Task: estimate the DFT (r2SCAN) result for a Zn atom (neighbours O at 1.94, 2.08 and 2.10 Å; H at 1.60 Å; nearest metal In at 2.88 Å; 1.6 Å from the defect) at interstitial H (charge -1; as H on metal; nearest metals Zn at 1.6 Å, In at 2.0 Å, Zn at 2.5 Å, Zn at 2.5 Å and Ga at 3.0 Å) in amorphous InGaZnO4 (remark: not checked against measurements; a learned potential made the glass; usually not the lowest form at this charge; without the cell's charged background, about 0.2 eV higher per unit of positive charge; with the core hole its sign may differ).
Answer: initial-state ΔBE(Zn 1s) vs. the Zn mean in the defect-free film 0.70 eV and initial-state ΔBE(Zn 1s) vs. the same atom without the defect -0.01 eV